Crystal  Method  Remark  Result
Ir (001) in contact with B-terminated W$_{2}$B (001)  r2SCAN+rVV10  this method failed its lab check  interface separation energy 5.20 J/m^2; min(W$_{sep}$, 2γ_metal) 5.20 J/m^2; Young contact angle θ$_{Y}$ 62 °
Ru on GaN(000-1)  r2SCAN  -  interface energy 2.33 J/m^2
two-layer Na$_{2}$Sn(OH)$_{6}$  r2SCAN+rVV10  -  separation energy per unit area 0.425 J/m^2; shear stiffness 99.2 GPa/nm; vdW gap between facing atomic planes 0.736 Å
ScAl$_{3}$ (110)/Ca$_{2}$Nb$_{2}$O$_{7}$ (110) stack  r2SCAN+rVV10  -  shortest interfacial contact distance 1.75 Å; interface dipole 0.17 eV
largely disordered Ca/a-ZrO$_{2}$, with 7 interfacial O atoms per nm²  r2SCAN with HSE06 band edges  a learned potential made the glass; doubtful  p-SBH 4.392 eV
Sb (0001)/Hf$_{2}$S (0001) stack  r2SCAN+rVV10  -  work of separation per unit area 2.40 J/m^2; shortest interfacial contact distance 2.87 Å; contact potential difference Φ(film) − Φ(substrate) -0.04 eV
Hf (0001) in contact with Nb$_{2}$C (01$\bar{1}$1)  r2SCAN+rVV10  this method failed its lab check  interface separation energy 4.05 J/m^2; min(W$_{sep}$, 2γ_metal) 4.05 J/m^2; Young contact angle θ$_{Y}$ 29 °
Al$_{4}$CO$_{4}$ (110)/La$_{2}$O$_{2}$S (0001) stack  r2SCAN+rVV10  -  work of separation per unit area 1.58 J/m^2; shortest interfacial contact distance 1.79 Å; interface dipole 1.47 eV